Simulation summary

Al4N3P (space group Cm) by HSE06 → computed smallest direct gap 1.337 eV
hexagonal ZnTe (space group P6$_{4}$22, no. 181), biaxially strained by -3.6% in the (11-20) plane by HSE06 → computed smallest direct gap 1.179 eV, harmonic average of the effective mass of holes over crystal directions 0.206 m0, total energy per atom referenced to zero strain 23.00 meV atom⁻¹, mean in-plane stress σ$_{∥}$ (positive = tensile) -3.926 GPa [experiment: unstrained ZnTe (F-43m): band gap = 2.26 eV (bulk); unstrained ZnTe (zincblende, F-43m): hole mass = 0.6 m_e]
hexagonal InB$_{2}$N$_{3}$ (space group P6$_{3}$/m, no. 176), at 3 GPa by LDA → harmonic average of the effective mass of holes over crystal directions 1.547 m0
rhombohedral LaZrN$_{2}$ (space group R-3m, no. 166) by HSE06 (remark: doubtful: it includes the strain energy of another functional's geometry) → ΔE$_{f}$ -1.69 eV atom⁻¹